First-principles data

At the r²SCAN level, a neutral Si vacancy in La2Zn4Al3Si [P-4m2] (40-atom cell) shows a mean outward shift of the defect site's first shell of neighbours of -0.035 Å and a largest shift of a host atom of 0.065 Å. At the r2SCAN+D3(BJ) level, a neutral vanadium-site vacancy in Hf2VS4Se2 [P-3m1, #164] (36-atom cell) shows a mean outward shift of the defect site's first shell of neighbours of -0.037 Å and a largest shift of a host atom of 0.115 Å. According to GGA-PBEsol, neutral Ru on the Mn site in MnRuFeAl [R3m, #160] (32-atom cell) has a mean outward shift of the defect site's first shell of neighbours of 0.024 Å and a largest shift of a host atom of 0.028 Å. At the r²SCAN level, a neutral Ag-site vacancy in AgHS [C2/m, #12] (24-atom cell) shows a mean outward shift of the defect site's first shell of neighbours of -0.067 Å and a largest shift of a host atom of 1.400 Å. At the r²SCAN level, a neutral Zn-site vacancy in Cu2ZnSnO4 [C2/m, #12] (32-atom cell) shows a mean outward shift of the defect site's first shell of neighbours of 0.180 Å and a largest shift of a host atom of 0.210 Å. According to r²SCAN, a neutral Ni vacancy (site 2 of 3) in FePt2Ni5 [Cmmm] (32-atom cell) has a mean outward shift of the defect site's first shell of neighbours of -0.019 Å and a largest shift of a host atom of 0.054 Å. According to r²SCAN, neutral Rh on the W site in Mg3WRh4 [I4/mmm, #139] (32-atom cell) has a mean outward shift of the defect site's first shell of neighbours of 0.045 Å and a largest shift of a host atom of 0.084 Å. According to r²SCAN, a neutral Rh-site vacancy in La4Rh3 [I-43d, #220] (28-atom cell) has a mean outward shift of the defect site's first shell of neighbours of 0.021 Å and a largest shift of a host atom of 0.127 Å. At the r²SCAN level, a neutral Ga-site vacancy in In2GaPSb2 [I-4m2, #119] (30-atom cell) shows a mean outward shift of the defect site's first shell of neighbours of -0.335 Å and a largest shift of a host atom of 0.342 Å. At the r²SCAN level, neutral Pt on the Au site (site 1 of 2) in YPtAu2 [I-4m2, #119] (36-atom cell) shows a mean outward shift of the defect site's first shell of neighbours of -0.022 Å and a largest shift of a host atom of 0.061 Å. According to GGA-PBEsol, a neutral Al vacancy (site 1 of 2) in Ga4Al2PAs5 [Pm] (24-atom cell) has a mean outward shift of the defect site's first shell of neighbours of -0.294 Å and a largest shift of a host atom of 0.384 Å. According to GGA-PBEsol, a neutral Cu vacancy (next to 3 Ag and 9 Cu) in CoAgCu3 [R3m] (35-atom cell) has a mean outward shift of the defect site's first shell of neighbours of -0.019 Å and a largest shift of a host atom of 0.077 Å. At the r2SCAN+D3(BJ) level, a neutral S-site vacancy (site 2 of 3) in HfZrS3Te [P-3m1, #164] (36-atom cell) shows a mean outward shift of the defect site's first shell of neighbours of 0.368 Å and a largest shift of a host atom of 0.386 Å. At the r²SCAN level, a neutral Sn vacancy in CaLa2CSn [P4/mmm] (30-atom cell) shows a mean outward shift of the defect site's first shell of neighbours of 0.082 Å and a largest shift of a host atom of 0.211 Å. At the r²SCAN level, neutral Zr on the Hf site (site 2 of 2) in Hf4Zr3N7 [C2/m, #12] (42-atom cell) shows a mean outward shift of the defect site's first shell of neighbours of 0.038 Å and a largest shift of a host atom of 0.039 Å. At the r²SCAN level, a neutral Al-site vacancy (3-fold site) in Sr5InAl8 [R-3m, #166] (28-atom cell) shows a mean outward shift of the defect site's first shell of neighbours of -0.059 Å and a largest shift of a host atom of 0.159 Å.